Compound; Space group; System; Method; Average volume per atom [Å³/atom]
Hf4C2SbP; P-6m2; -; PBEsol; 15.8
Al4Sb3As; R-3m; -; HSE06; 21.9
Mg4SeTe3; R3m; -; MACE-MPA-0 (machine-learned potential); 32.4
Zn3Cd2In2S8; F222; -; HSEsol; 22.6
MgAuPd2; P4/mmm; -; rVV10; 16.7
GeSi3; I-42d; -3% [100] uniaxial strain; LC-ωPBE; 19.7
PbSi3C3Sn; Pm; (001) in-plane biaxial strain of +2%; mBEEF; 16.3
As3GaN4; P-4m2; -; LAK; 14.6